Computed values

As4B2InSc (#121) by HSE06 -> computed lowest direct bandgap 0.651 eV
Pb3Sn (#221) by LAK -> heat of formation 0.1 eV atom⁻¹
ordered Sn0.25Si0.75 (#187), uniaxial strain ε = +0.5% along [0001] by PBEsol -> density of states N(E) averaged over approximately E_F ± 0.2 eV 0.122 states/eV per atom, E_strain 0.282 meV per atom, applied uniaxial stress (σ > 0 for tension) 0.756 GPa
ordered Sc0.5Al0.5N (#115), under biaxial strain of -2% in the (001) plane by r2SCAN -> unit cell dimension a 3.196 Å, c-axis length 4.769 Å, density 3.407 g/cc, mean nearest-neighbour distance 1.958 Å, shortest Sc–X distance (X in the first shell) 2.074 Å, distance from Sc to its farthest first-shell neighbor 2.074 Å
AuPtTi6 (#200), same cell size and shape as Ti6PtIn by MS-B86bl -> density of states N(E) averaged over approximately E_F ± 0.2 eV 1.158 states/eV per atom
ordered Ga0.4Al0.6P (#119) by r²SCAN+SOC -> heat of formation -0.7 eV atom⁻¹
CaCuNiP2 (I-4m2) by r2SCAN -> mean atomic volume 15 Å3/atom
O6PtSrTe (#149), -4.5% biaxial strain parallel to (0001), zero out-of-plane strain by r²SCAN+D3(BJ) -> computed energy band gap 3.2 eV